Computed values

crystal	method	remark	C-N distance in the transition state (breaking bond) [Å]	magnitude of the transition state's imaginary frequency (rigid slab) [cm-1]	zero-point correction to the forward barrier [eV]
decomposition of adsorbed CNH2 to adsorbed NH2 and adsorbed atomic carbon on Si/Ti-terminated Ti5Si3(0001)	rev-vdW-DF2	the program warned about an electronic state; a lower path, on which other bonds change too, may exist	2.18	328	-0.11